When the CoFe (11-20) surface (P-6m2) (6.2 Å film) is calculated with DFT-r2SCAN, the density of states within about 0.2 eV of the Fermi level is 0.675 states/eV per atom and the largest spin moment on one atom is 3.081 μB.
We ran DFT-PBEsol on YCI (C2/m) and found that its density of states within about 0.2 eV of the Fermi level is 0.277 states/eV per atom.
We ran DFT-PBEsol on the beta-tin-type InSb (100) surface (8.7 Å film) and found that its density of states within about 0.2 eV of the Fermi level is 0.511 states/eV per atom.
When the (11-20) surface of AlTaCSi (R3m) (6.1 Å film) is calculated with revPBE, the density of states within about 0.2 eV of the Fermi level is 0.415 states/eV per atom.